Compound  Symmetry  System  Method  Remark  Result
Si(111) with top-site H termination (one H per top Si atom) and 5.2 Br per nm² substituted for H  -  removal of one surface atom as SiBr4(g), surface area of 1.15 nm² per cell  r2SCAN+rVV10  not checked against measurements; an upper bound  removal energy of the most easily removed site found, with surface species providing any ligands 6.94 eV
elementary step MoOCl4* → MoCl4* + O* on NH-covered Mo(110) with 5.3 preadsorbed NH per nm²  -  in-plane cell area 1.12 nm²  harmonic transition-state theory on RPBE//rev-vdW-DF2  the layer rearranges into a higher form than its reference, and a lower one may exist; a pose with a barely broken bond is lower; an adsorbed state may be short-lived; it may split as it lands; may be too fast, as any rise to the separated fragments isn't counted  base-10 logarithm of the forward reaction rate constant in s⁻¹ at 200 °C 11.0; base-10 logarithm of the forward reaction rate constant in s⁻¹ at 300 °C 11.3; base-10 logarithm of the forward reaction rate constant in s⁻¹ at 400 °C 11.4
Σ49 (853)[-111] symmetric tilt grain boundary in bcc W  -  -  PBEsol+SOC + Landauer transport  the same calculation in r2SCAN missed its lab check  area-specific resistance 1.36 fΩ m²; electron reflection coefficient R (mean) 51.5 %; Landauer–Büttiker conductance per unit area 0.3779 ×10¹⁵ S/m²
hydrolytic Si–N bond scission by H3O⁺ in aqueous acid for silicon oxynitride modeled as the Si(OSiH3)2(NH2)-NHSiH3 cluster  -  1 M etchant, 3 more waters treated explicitly, associative channel  LC-ωPBE-D3(BJ)/SMD//B3LYP-D4  this method missed its lab check; the change with temperature is unreliable; ωB97M-V's Si-N barriers are far below those from measured etch rates  log10 of the pseudo-first-order Eyring rate constant per bond in s⁻¹ at 80 °C and 1 mol/L etchant 7.3; log10 of the pseudo-first-order Eyring rate constant per bond in s⁻¹ at 160 °C and 1 mol/L etchant 6.4
hydroxylated β-Ga2O3(010), with 5.8 terminal OH and 5.8 bridging OH per nm²  -  reaction O-ZnEt* + H2O → O-Zn(OH)* + C2H6 (co-reactant's ligand exchange; following O-H* + ZnEt2 → O-ZnEt* + C2H6; the grafted Zn is bonded to one O and two OH of the surface), 1.37 nm² cell  ωB97M-V//r2SCAN+rVV10  r2SCAN+rVV10 missed its lab check on barriers; the barrier may be largely the molecule's release from another site  transition-state energy relative to the adsorbed state 0.65 eV; ΔE‡ measured from the infinitely separated reactants -0.13 eV; reverse barrier from the adsorbed products 1.24 eV
amorphous 2:2:1 indium-gallium-zinc oxide  -  O atom (bonded to 1 In and 2 Ga at 1.82 to 2.13 Å), no defects, quench #8  HSE06 on r2SCAN geometries  such values missed their lab check; a learned potential made the glass  C_Q (e²qQ/h) of ¹⁷O 5.44 MHz
aqueous ligand substitution [WF6(H2O)] + F⁻ → [WF7]⁻ + H2O  -  -  r2SCAN-D4/SMD//B3LYP-D4 with 12 explicit outer waters  the same calculation in ωB97M-V/SMD missed its lab check; the method's mean absolute error on like measurements is 1.9 log units; a species often fell apart among outer waters  log K for binding at 25 °C 3.1
platinum  Fm-3m  Bi solute atom at an Pt lattice site, coherent TB on (111),  PBEsol on r2SCAN geometries  not checked against measurements  E_seg at the site nearest the fault plane, negative for binding -0.168 eV